DFT results

According to DFT-r2SCAN, a (11-20) slab of PtPd2Ni4 (R3m) (d_slab = 4.0 Å) has a vacuum work function of 4.56 eV.
According to DFT-r2SCAN, the neutral point defect Rh(Ca) in Ca4RhPd3 (P4/mmm) (pure-element reservoirs, 32-atom supercell) has a formation enthalpy of 1.95 eV.
According to DFT-PBEsol, the neutral point defect V(H) (1-fold site) in KH3Cu2P2O8F2 (C2/m) (pure-element reservoirs, 36-atom supercell) has a formation enthalpy of 1.69 eV.
According to DFT-PBEsol, a (10-10) slab of VCu2 (P6/mmm) (d_slab = 10.7 Å) has a density of states N(E) averaged over approximately EF ± 0.2 eV of 0.959 states/eV per atom.
At the r2SCAN+D3(BJ) level, HfNiSb (Pmma) shows a unit-cell parameter a of 4.011 angstrom, a unit-cell edge length b of 3.168 angstrom, a cell parameter along the c axis of 9.633 angstrom, a mass per unit volume of 9.740 g cm⁻³, an avg. NN distance rNN of 2.557 angstrom and a mean shortest distance from Sb to any other atom of 2.595 angstrom.
At the DFT-r2SCAN level, a neutral Zr vacancy in a sheet of HfZrS4 (24-atom cell, from the pure elements) shows a formation enthalpy of 8.08 eV.
At the DFT-r2SCAN level, the point defect Ge(Si) in MgNiSi (I4/mmm) (1/10 substitution) shows a density of states N(E) averaged over approximately EF ± 0.4 eV of 0.494 states/eV per atom.
At the DFT-r2SCAN level, SrBi2HfS6 (R3) (remark: doubtful) shows an average electron effective mass of 0.82 m_0.